Q: What does r2SCAN give for the O-Ge pair (O_i–Ge_La) in hexagonal La2O3 (charge -1, C1 but nearly Cs symmetry, atom: the defect's O, with 1 Ge, 3 La and 7 O as neighbours) (remark: the structure may be metastable in r2SCAN; the structure changed as it relaxed)?
A: The on-site force constant (stiffest axis, with all other atoms held) is 30.5 eV/Å², the on-site force constant (middle axis, with all other atoms held) is 8.16 eV/Å² and the on-site force constant (softest axis, with all other atoms held) is 6.47 eV/Å².